HSE06 (partly with r2SCAN force constants) + T-matrix and Boltzmann transport gives a Na_i center in 4H-SiC (#186) (4H, q = +1, n_def = 1×10²⁰ cm⁻³, without phonon-carrier scattering, isotropic average) (remark: the same calculation in r2SCAN missed its lab check on dopants that give free carriers; the defect's scattering is probably a little low; from a small supercell, whose images affect the defect strongly) a relative decrease in lattice thermal conductivity κ_L at room temperature of 33 % and an excess thermal resistivity at room temperature of 1.1 m K/kW.